Simulation summary

MgCd2Zn3O6 [Cm], +3.6% biaxial strain in the (100) plane, other dimensions held | LDA | hole mass (harmonic mean over directions) 0.288 m_e
GeSi5N8 [Pm] | LDA | hole mass (harmonic mean over directions) 1.050 m_e
BaCaMg4P4 [P2/m], +3% biaxial strain in the (100) plane | PBE+D3 | hole mass (harmonic mean over directions) 0.320 m_e
BaSrTi2O6 [P4/mmm], ε_biax = -0.75% in the (100) plane | PBE (remark: doubtful) | hole mass (harmonic mean over directions) 1.100 m_e
Mg6CdZnO8 [C2/m], +2.25% strain applied along the [100] axis | vdW-DF | hole mass (harmonic mean over directions) 1.102 m_e | energy relative to the unstrained cell 4.366 meV/atom | uniaxial stress, positive in tension 5.760 GPa
Mg6ZnS7 [R-3m] | PBE | hole mass (harmonic mean over directions) 0.861 m_e
Ge2ZrHfO6 [Pmm2] | PBEsol (remark: doubtful) | hole mass (harmonic mean over directions) 0.711 m_e
RbGaH4 [I-4m2], +4.5% [001]/[110] shear strain | LDA | hole mass (harmonic mean over directions) 0.868 m_e | energy relative to the unstrained cell 0.175 meV/atom | shear stress 0.100 GPa